First-principles data

Compound; Symmetry; System; Method; Remark; Result
rutile stannic oxide; #136; Al_Sn-Al_Sn, charge 0, spin 1, about C1 symmetry, nucleus: Al with 6 O at 1.87 to 2.17 Å, part of the defect, 2.17 Å from the atom with the most spin; HSE06; the isotropic part lacks core polarization; "isotropic component of the aluminum-27 hyperfine interaction -5.51 MHz; ²⁷Al anisotropic hyperfine constant b (A∥ = a + 2b) 0.51 MHz"
α-cristobalite SiO2(101) with 4.9 single silanols per nm²; -; "band of the Hf-O stretch of OH bonded to Hf (mixed with the bend of OH bonded to Hf; the 3rd highest in wavenumber of 3 such; 2 modes per cell) at the reacting site before the step Hf-O-H* + InMe3 → Hf-O-InMe2* + CH4 (earlier: HfCl4 binds at O-H and loses Cl as HCl, then H2O replaces the grafted group's Cl with OH, releasing HCl (three times)), 1.6 nm² cell"; PBEsol; "not checked against measurements; rough, from few k-points"; in-plane IR intensity per cell (x + y) 410 km/mol